Compound; System; Functional; Solute-to-nearest-Si distance for the W solute [angstrom]; Solute-to-nearest-Co distance for the W solute [angstrom]; Atoms-in-molecules (AIM) charge of the W solute atom [e]; Hirshfeld magnetic moment of the W solute [μB]; W solute Voronoi volume [Å³]
W replacing Co at the Σ3 (112)[1-10] symmetrical tilt grain boundary in C1 CoSi2; energetically preferred site, 1.04 nm² of boundary area per solute atom; DFT-r2SCAN; 2.46; 3.29; -0.10; 0.00; 14.9